{"formula": "substitutional fluorine impurity (F_O) in amorphous InGaZnO4", "case": "on O site, pre-defect bond distances 1.91 Å to Zn and 2.16/2.16/2.29 Å to In", "xc": "DD-PBE0", "remark": "a learned potential made the glass; not checked against measurements; one site in one model; includes a lasting rearrangement of the glass", "(+1/-1) CTL below the CBM [eV]": -0.69}
{"formula": "a-InGaZnO (In:Ga:Zn = 3:2:1) with one O atom replaced by F", "case": "O site, first coordination shell in the undefected structure: 2 Ga (1.86, 1.95 Å) + 1 In (2.15 Å)", "xc": "hybrid DFT (HSE06)", "remark": "a learned potential made the glass; not checked against measurements; one site in one model; includes a lasting rearrangement of the glass", "(+1/-1) CTL below the CBM [eV]": -0.94}
{"formula": "interstitial molecular O2 in amorphous In-Ga-Zn-O with In:Ga:Zn of 1:3:6", "case": "site next to a void, relaxing at q = 0 to triplet O2 with no O–metal bonds", "xc": "DD-PBE0", "remark": "a learned potential made the glass; not checked against measurements, and a related check on crystals missed; one site in one model", "(0/-1) CTL below the CBM [eV]": 1.56}
{"formula": "a-InGaZnO (In:Ga:Zn = 2:2:1) with one O atom replaced by N", "case": "original O-site coordination: 1 Ga + 2 In at 1.89, 2.08 and 2.09 Å, respectively", "xc": "DD-PBE0", "remark": "a learned potential made the glass; not checked against measurements, and a related check on crystals missed; a single hole may be bound too weakly; one site in one model", "(+1/0) CTL below the CBM [eV]": 0.44, "(0/-1) CTL below the CBM [eV]": 1.53, "(+1/0) CTL above the VBM [eV]": 3.13, "(0/-1) CTL above the VBM [eV]": 2.04}
{"formula": "a-InGaZnO (In:Ga:Zn = 2:1:1) with one O atom replaced by N", "case": "averaged across sites", "xc": "hybrid DFT (HSE06)", "remark": "a learned potential made the glass; not checked against measurements, and a related check on crystals missed; the RPA puts such levels lower in energy", "(+1/-1) CTL below the CBM [eV]": 0.75}
{"formula": "H interstitial in amorphous In-Zn-O (In:Zn = 1:3)", "case": "model 3 (153 atoms/cell)", "xc": "HSE06 (relaxed in HSE06)", "remark": "a learned potential made the glass; not checked against measurements; the RPA puts such levels lower in energy", "E_CBM − ε(+1/-1) for the lowest-energy site at each q (hydride only at q = -1) [eV]": -1.27, "EC − ε(+1/-1) with each charge state at its lowest-energy site [eV]": -1.17}
{"formula": "H interstitial in amorphous In-Zn-O (In:Zn = 2:1)", "case": "model 8 (168 atoms/cell)", "xc": "DD-PBE0", "remark": "a learned potential made the glass; not checked against measurements; corrected for the glass's own relaxation", "E_CBM − ε(+1/-1) for the lowest-energy site at each q (hydride only at q = -1) [eV]": -1.05, "EC − ε(+1/-1) with each charge state at its lowest-energy site [eV]": -0.72}
{"formula": "N on O's site in amorphous In-Ga-Zn oxide (In:Ga:Zn = 3:1:2)", "case": "at an O site originally bonded to Ga at 1.80 Å, In at 2.07 Å, In at 2.24 Å", "xc": "hybrid DFT (HSE06)", "remark": "a learned potential made the glass; not checked against measurements, and a related check on crystals missed; the RPA puts such levels lower in energy; one site in one model", "(+1/-1) CTL below the CBM [eV]": 0.31}
{"formula": "N on O's site in amorphous In-Ga-Zn oxide (In:Ga:Zn = 10:1:1)", "case": "at an O site originally bonded to In at 2.09 Å, In at 2.15 Å, In at 2.26 Å, In at 2.42 Å", "xc": "DFT (r2SCAN)", "remark": "a learned potential made the glass; not checked against measurements, and a related check on crystals missed; the RPA puts such levels lower in energy; one site in one model; includes a lasting rearrangement of the glass", "(+1/-1) CTL below the CBM [eV]": 0.39}
{"formula": "a-InGaZnO (In:Ga:Zn = 2:1:2) with one O atom replaced by Cl", "case": "O site with d(O–Ga) = 1.80 Å, d(O–Zn) = 1.96 Å, d(O–In) = 2.10 Å in the defect-free cell", "xc": "HISS", "remark": "a learned potential made the glass; not checked against measurements; one site in one model", "(+1/-1) CTL below the CBM [eV]": -1.66}
{"formula": "interstitial O in amorphous In-Zn oxide (In:Zn = 1:5)", "case": "at a site where it rests at charge 0 as a peroxide ion, with O bonded to Zn at 1.96 Å, Zn at 2.01 Å, Zn at 2.17 Å, and O bonded to Zn at 2.05 Å, In at 2.20 Å", "xc": "hybrid DFT (HSE06)", "remark": "a learned potential made the glass; not checked against measurements, and a related check on crystals missed; the RPA puts such levels lower in energy; one site in one model", "(0/-2) CTL below the CBM [eV]": 0.58}
{"formula": "N on O's site in amorphous In-Ga oxide (In:Ga = 1:2)", "case": "at an O site originally bonded to Ga at 1.88 Å, Ga at 1.94 Å, Ga at 2.03 Å, Ga at 2.07 Å", "xc": "hybrid DFT (HSE06)", "remark": "a learned potential made the glass; not checked against measurements, and a related check on crystals missed; a single hole may be bound too weakly; one site in one model", "(+1/0) CTL below the CBM [eV]": 0.81, "(0/-1) CTL below the CBM [eV]": 1.29, "(+1/0) CTL above the VBM [eV]": 2.25, "(0/-1) CTL above the VBM [eV]": 1.77}
{"formula": "oxygen interstitial (O_i) in a-In-Ga-Zn-O with In:Ga:Zn = 2:3:1", "case": "peroxo site (q = 0 geometry), O(1)–In 2.10/2.13 Å, O(2)–Ga 1.91 Å, O(2)–In 2.33 Å", "xc": "DD-PBE0", "remark": "a learned potential made the glass; not checked against measurements, and a related check on crystals missed; one site in one model", "(0/-2) CTL below the CBM [eV]": 1.43, "(0/-2) CTL above the VBM [eV]": 2.32}
{"formula": "interstitial H in amorphous In-Ga oxide (In:Ga = 1:1)", "case": "mean over sites", "xc": "HSE06 (relaxed in HSE06)", "remark": "a learned potential made the glass; not checked against measurements; the RPA puts such levels lower in energy; some of its traps are shallow in r2SCAN, and may ionise in a larger cell", "(+1/-1) CTL below the CBM [eV]": -0.70, "energy separation EC − ET for the +1/-1 transition, each charge state having made any downhill hop [eV]": -0.70}
{"formula": "O interstitial in amorphous Ga-Zn-O (Ga:Zn = 1:2)", "case": "at a site where it rests at charge 0 as a peroxide ion, with O bonded to Zn at 1.97 Å, Ga at 2.21 Å, Zn at 2.24 Å, and O bonded to Zn at 1.93 Å, Zn at 2.00 Å", "xc": "hybrid DFT (HSE06)", "remark": "a learned potential made the glass; not checked against measurements, and a related check on crystals missed; a single hole may be bound too weakly; one site in one model", "(0/-1) CTL below the CBM [eV]": 0.73, "(0/-1) CTL above the VBM [eV]": 2.03}
{"formula": "amorphous indium zinc oxide (1:1 In:Zn) with one O replaced by N", "case": "O site, original bond lengths Zn–O 1.96 Å, In–O 2.09 Å, In–O 2.14 Å, Zn–O 2.22 Å", "xc": "hybrid DFT (HSE06)", "remark": "a learned potential made the glass; not checked against measurements, and a related check on crystals missed; a single hole may be bound too weakly; one site in one model; includes a lasting rearrangement of the glass", "(+1/0) CTL below the CBM [eV]": 0.25, "(+1/0) CTL above the VBM [eV]": 1.81}
{"formula": "O2 interstitial in amorphous In2O3", "case": "site next to a void, relaxing at q = 0 to triplet O2 with no O–metal bonds", "xc": "HSE06 (relaxed in HSE06)", "remark": "a learned potential made the glass; not checked against measurements, and a related check on crystals missed; one site in one model", "(0/-2) CTL below the CBM [eV]": 0.54, "(0/-1) CTL below the CBM [eV]": 0.74, "(-1/-2) CTL below the CBM [eV]": 0.34}
{"formula": "interstitial O in amorphous Ga2O3", "case": "at a site where it rests at charge 0 as a peroxide ion, with O bonded to Ga at 1.93 Å, Ga at 2.05 Å, and O bonded to Ga at 1.85 Å, Ga at 2.02 Å", "xc": "DD-PBE0", "remark": "a learned potential made the glass; not checked against measurements, and a related check on crystals missed; a single hole may be bound too weakly; one site in one model", "(0/-1) CTL below the CBM [eV]": 1.98, "(-1/-2) CTL below the CBM [eV]": 2.73, "(0/-1) CTL above the VBM [eV]": 2.98, "(-1/-2) CTL above the VBM [eV]": 2.23}
{"formula": "a-InGaZnO (In:Ga:Zn = 5:1:3) with one O atom replaced by N", "case": "O site, first coordination shell in the undefected structure: 2 Zn (1.91, 1.99 Å) + 1 In (2.25 Å)", "xc": "DFT (r2SCAN)", "remark": "a learned potential made the glass; not checked against measurements, and a related check on crystals missed; a single hole may be bound too weakly; one site in one model", "(+1/0) CTL below the CBM [eV]": 0.22, "(0/-1) CTL below the CBM [eV]": 0.35, "(+1/0) CTL above the VBM [eV]": 0.62, "(0/-1) CTL above the VBM [eV]": 0.49}
{"formula": "H interstitial in amorphous In-Ga-O (In:Ga = 3:1)", "case": "model 4 (180 atoms/cell)", "xc": "DD-PBE0", "remark": "a learned potential made the glass; not checked against measurements", "E_CBM − ε(+1/-1) for the lowest-energy site at each q (hydride only at q = -1) [eV]": -0.78, "EC − ε(+1/-1) with each charge state at its lowest-energy site [eV]": -0.60}
{"formula": "a-InGaZnO (In:Ga:Zn = 5:1:6) with one O atom replaced by N", "case": "O site, defect-free cell: d(O–In) = 2.03, 2.09 Å, d(O–Zn) = 2.05, 2.44 Å", "xc": "HISS", "remark": "a learned potential made the glass; not checked against measurements, and a related check on crystals missed; a single hole may be bound too weakly; one site in one model", "(+1/0) CTL below the CBM [eV]": 0.63, "(0/-1) CTL below the CBM [eV]": 0.75, "(+1/0) CTL above the VBM [eV]": 2.47, "(0/-1) CTL above the VBM [eV]": 2.35}
{"formula": "amorphous indium gallium oxide (2:1 In:Ga) with one O replaced by N", "case": "4-fold O site, pre-defect distances 1.87/1.89 Å to Ga and 2.41/2.47 Å to In", "xc": "HISS", "remark": "a learned potential made the glass; not checked against measurements, and a related check on crystals missed; a single hole may be bound too weakly; one site in one model; a lower form of another sort isn't counted", "(+1/0) CTL below the CBM [eV]": 1.59, "(0/-1) CTL below the CBM [eV]": 2.06, "(+1/0) CTL above the VBM [eV]": 1.78, "(0/-1) CTL above the VBM [eV]": 1.31}
{"formula": "amorphous gallium zinc oxide (1:1 Ga:Zn) with one O replaced by N", "case": "original O-site coordination: 1 Ga + 2 Zn at 1.79, 1.90 and 1.95 Å, respectively", "xc": "HISS", "remark": "a learned potential made the glass; not checked against measurements, and a related check on crystals missed; a single hole may be bound too weakly; one site in one model; includes a lasting rearrangement of the glass", "(+1/0) CTL below the CBM [eV]": 1.92, "(+1/0) CTL above the VBM [eV]": 1.84}
{"formula": "a-InGaZnO (In:Ga:Zn = 1:2:1) with one O atom replaced by N", "case": "original O-site coordination: 1 Ga + 2 In at 1.86, 2.06 and 2.16 Å, respectively", "xc": "HISS", "remark": "a learned potential made the glass; not checked against measurements, and a related check on crystals missed; one site in one model; may include the glass's own relaxation", "(+1/-1) CTL below the CBM [eV]": 1.35, "(+1/-1) CTL above the VBM [eV]": 2.28}
{"formula": "a-InGaZnO (In:Ga:Zn = 2:1:3) with one O atom replaced by N", "case": "original O-site coordination: 1 Ga + 2 In at 1.89, 2.09 and 2.19 Å, respectively", "xc": "HSE06 (relaxed in HSE06)", "remark": "a learned potential made the glass; not checked against measurements, and a related check on crystals missed; one site in one model; may include the glass's own relaxation", "(+1/0) CTL below the CBM [eV]": 0.33, "(0/-1) CTL below the CBM [eV]": 0.35, "(+1/-1) CTL above the VBM [eV]": 1.84, "(+1/0) CTL above the VBM [eV]": 1.85, "(0/-1) CTL above the VBM [eV]": 1.83}
{"formula": "a-InGaZnO (In:Ga:Zn = 4:2:3) with one O atom replaced by N", "case": "O site with d(O–Ga) = 1.80 Å, d(O–Zn) = 1.89 Å, d(O–In) = 2.14 Å in the defect-free cell", "xc": "DD-PBE0", "remark": "a learned potential made the glass; not checked against measurements, and a related check on crystals missed; a single hole may be bound too weakly; one site in one model", "(+1/0) CTL below the CBM [eV]": 1.13, "(0/-1) CTL below the CBM [eV]": 1.41, "(+1/0) CTL above the VBM [eV]": 1.96, "(0/-1) CTL above the VBM [eV]": 1.68}
{"formula": "N on O's site in amorphous In-Ga-Zn oxide (In:Ga:Zn = 1:3:2)", "case": "at an O site originally bonded to Ga at 1.86 Å, Ga at 1.89 Å, In at 2.19 Å", "xc": "hybrid DFT (HSE06)", "remark": "a learned potential made the glass; not checked against measurements, and a related check on crystals missed; the RPA puts such levels lower in energy; one site in one model; includes a lasting rearrangement of the glass", "(+1/-1) CTL below the CBM [eV]": 1.26}
{"formula": "interstitial O in amorphous In-Ga-Zn oxide (In:Ga:Zn = 1:4:1)", "case": "at a site where it rests at charge 0 as a peroxide ion, with O bonded to Ga at 1.92 Å, Ga at 1.95 Å, and O bonded to Ga at 2.03 Å, Zn at 2.06 Å", "xc": "hybrid DFT (HSE06)", "remark": "a learned potential made the glass; not checked against measurements, and a related check on crystals missed; a single hole may be bound too weakly; one site in one model", "(0/-1) CTL below the CBM [eV]": 0.67, "(-1/-2) CTL below the CBM [eV]": 1.27, "(0/-1) CTL above the VBM [eV]": 2.35, "(-1/-2) CTL above the VBM [eV]": 1.75}
{"formula": "interstitial H in amorphous In-Ga-Zn oxide (In:Ga:Zn = 1:1:2)", "case": "162-atom sample no. 6", "xc": "HISS", "remark": "a learned potential made the glass; not checked against measurements", "E_CBM − ε(+1/-1) for the lowest-energy site at each q (hydride only at q = -1) [eV]": -0.45, "EC − ε(+1/-1) with each charge state at its lowest-energy site [eV]": -0.24}
{"formula": "Sb adsorbed on free-standing single-layer h-BN", "xc": "hybrid DFT (HSE06)", "remark": "the conduction band edge is a weakly bound state; such values missed their lab check", "(+1/0) CTL below the CBM [eV]": 5.16, "(0/-1) CTL below the CBM [eV]": 0.58}
{"formula": "an interstitial O2 molecule in amorphous In-Zn oxide (In:Zn = 1:2)", "case": "at a site beside a void where it rests at charge 0 as a triplet O2 molecule, with O bonded to In at 2.38 Å, and O bonded to In at 2.57 Å", "xc": "HSE06 (relaxed in HSE06)", "remark": "a learned potential made the glass; not checked against measurements, and a related check on crystals missed; one site in one model", "(0/-2) CTL below the CBM [eV]": 0.48, "(0/-1) CTL below the CBM [eV]": 0.96, "(-1/-2) CTL below the CBM [eV]": 0.00}
{"formula": "O interstitial in amorphous In-Ga-O (In:Ga = 1:5)", "case": "site where the 0 charge state forms a peroxide anion, each O coordinated to two Ga, at 1.99 and 2.07 Å for one O and 1.88 and 2.34 Å for the other", "xc": "HISS", "remark": "a learned potential made the glass; not checked against measurements, and a related check on crystals missed; one site in one model", "(0/-2) CTL below the CBM [eV]": 2.35, "(0/-2) CTL above the VBM [eV]": 1.82}